Compound; Case; Method; Remark; Segregation energy from a substitutional site in bulk CuAl2 (negative if bound) (most stable site) [eV]
In replacing Al at the (211) twin in θ CuAl₂; one solute atom per 0.74 nm²; DFT (PBEsol); not checked against measurements; -0.18
Ni on the Al site at the CSL interface between Al-terminated θ-CuAl₂(001) and O-terminated α-quartz SiO₂(0001); one solute atom per 1.08 nm², matched at 3:5 surface cells, rotated by 15°, SiO2 strained by 3.5% and -0.4%; r2SCAN meta-GGA; "not checked against measurements; an idealized interface, with no sites tried inside the SiO2; the partner has distorted; may depend strongly on the coverage; the solute relaxes over 1 Å off that site"; -0.98